Simulation summary

crystal & space group & system & theory & remark & result \\
\hline
4H-ZnS & P63mc, No. 186 & input structure in space group P63mc & DFT-r2SCAN & - & lowest optical phonon at the zone centre (negative if imaginary) 57.03 cm⁻¹ \\
double perovskite Ba2ZnWO6 & - & uniaxial strain ε = -1.2% along [110] & DFT-PBEsol & - & lowest optical phonon at the zone centre (negative if imaginary) 95.64 cm⁻¹; mean electronic relative permittivity 4.998; long-wavelength refractive index (mean over directions) 2.236 \\
ordered Ge0.5Sn0.5Se2 & - & sheet & PET-OMAD-S (machine-learned potential) & - & lowest optical phonon at the zone centre (negative if imaginary) 62.98 cm⁻¹ \\
Hf3Ti3PtAl2 & Amm2, No. 38 & - & MACE-MPA-0 (machine-learned potential) & - & lowest optical phonon at the zone centre (negative if imaginary) 69.82 cm⁻¹ \\
GeSi13 & R3m, No. 160 & - & Tersoff (force field) & - & lowest optical phonon at the zone centre (negative if imaginary) 59.26 cm⁻¹ \\
ordered Sr0.25Ca0.75F2 & Pm-3m, No. 221 & - & DFT-PBEsol & - & lowest optical phonon at the zone centre (negative if imaginary) 117.9 cm⁻¹; mean electronic relative permittivity 2.307; long-wavelength refractive index (mean over directions) 1.519; birefringence (extraordinary less ordinary index) 0.000 \\
PtS & P42/mmc & +3% biaxial strain in the (100) plane & DFT-r2SCAN & - & lowest optical phonon at the zone centre (negative if imaginary) 100.5 cm⁻¹ \\
CaBaZr2O6 & P4mm & - & rigid-ion Morse (force field) & doubtful & lowest optical phonon at the zone centre (negative if imaginary) -84.53 cm⁻¹ \\
MgGeN2 & R3m, No. 160 & +2% (0001) biaxial strain, out-of-plane dimension fixed & DFT (LDA) & doubtful & lowest optical phonon at the zone centre (negative if imaginary) 171.8 cm⁻¹ \\
NbSiC2 & P3m1, No. 156 & - & DFT-PBEsol & - & lowest optical phonon at the zone centre (negative if imaginary) 82.19 cm⁻¹ \\
ordered ZrS1.5Se0.5 & Cm, No. 8 & - & GFN1-xTB (tight binding) & doubtful: it relaxed to a cell whose proportions differ from the given one's by over 8% & lowest optical phonon at the zone centre (negative if imaginary) 52.77 cm⁻¹ \\
InAlSbAs & Pmm2 & - & WC & - & lowest optical phonon at the zone centre (negative if imaginary) 54.51 cm⁻¹ \\
TiSi & Cmmm, No. 65 & - & DFT (LDA) & - & lowest optical phonon at the zone centre (negative if imaginary) 137.4 cm⁻¹ \\
InAg3Li4S4 & P-43m, No. 215 & - & DFT-PBEsol & - & lowest optical phonon at the zone centre (negative if imaginary) 39.76 cm⁻¹ \\
NbAs & I41md, No. 109 & -1% equibiaxial strain in (001) & DFT-PBEsol & - & lowest optical phonon at the zone centre (negative if imaginary) 148.8 cm⁻¹ \\
Zn4SSeTe2 & Cm, No. 8 & - & PET-MAD-S 1.6 (machine-learned potential) & - & lowest optical phonon at the zone centre (negative if imaginary) 53.41 cm⁻¹ \\
BiVO4 & Cmmm, No. 65 & - & PET-MAD-S 1.6 (machine-learned potential) & - & lowest optical phonon at the zone centre (negative if imaginary) -432.9 cm⁻¹ \\
Pd3Ir3GeSi2 & P-6, No. 174 & - & MACE-MPA-0 (machine-learned potential) & - & lowest optical phonon at the zone centre (negative if imaginary) 69.73 cm⁻¹ \\
InGa3Te2Se2 & P3m1 & - & r²SCAN+D3(BJ)-ATM & - & lowest optical phonon at the zone centre (negative if imaginary) 16.47 cm⁻¹ \\
hcp Fe & P63/mmc, No. 194 & +1.5% (0001) biaxial strain, out-of-plane dimension fixed & DFT-PBEsol & - & lowest optical phonon at the zone centre (negative if imaginary) 239.4 cm⁻¹ \\
C & Fd-3m, No. 227 & +1.2% equibiaxial strain in (001) & LCBOP (force field) & - & lowest optical phonon at the zone centre (negative if imaginary) 989.0 cm⁻¹ \\
Mg3CdZn4S8 & Pm & - & MACE-MPA-0 (machine-learned potential) & - & lowest optical phonon at the zone centre (negative if imaginary) 42.49 cm⁻¹ \\
YPt2CdP & P4/nmm, No. 129 & - & PET-MAD-S 1.6 (machine-learned potential) & doubtful: it relaxed to a cell whose proportions differ from the given one's by over 8% & lowest optical phonon at the zone centre (negative if imaginary) -40.79 cm⁻¹ \\
In5NP2As2 & R3m, No. 160 & - & PET-MAD-S 1.6 (machine-learned potential) & - & lowest optical phonon at the zone centre (negative if imaginary) 34.18 cm⁻¹ \\
ordered Sn0.2Si0.8C & R3m, No. 160 & - & MACE-MPA-0 (machine-learned potential) & - & lowest optical phonon at the zone centre (negative if imaginary) 92.70 cm⁻¹ \\
YPbPSe & P4/mmm, No. 123 & - & DFT-PBE & - & lowest optical phonon at the zone centre (negative if imaginary) 35.45 cm⁻¹ \\
rhombohedral Al4C3 & R-3m & +3.6% biaxial strain in the (11-20) plane & DFT-PBE & - & lowest optical phonon at the zone centre (negative if imaginary) 166.3 cm⁻¹ \\
RbCaHfNbO6 & F-43m, No. 216 & - & DFT-PBEsol & - & lowest optical phonon at the zone centre (negative if imaginary) -166.7 cm⁻¹ \\
W3TiS3Se5 & P3m1 & - & GFN1-xTB (tight binding) & - & lowest optical phonon at the zone centre (negative if imaginary) 11.91 cm⁻¹ \\
YAlN2 & P4/mmm, No. 123 & - & SCAN & - & lowest optical phonon at the zone centre (negative if imaginary) -346.0 cm⁻¹ \\
PbSi7C8 & P3m1, No. 156 & - & PET-OMat-S (machine-learned potential) & - & lowest optical phonon at the zone centre (negative if imaginary) 56.84 cm⁻¹ \\
θ-TaN & - & uniaxial strain ε = +1.2% along [0001] & DFT-r2SCAN & - & lowest optical phonon at the zone centre (negative if imaginary) 519.0 cm⁻¹ \\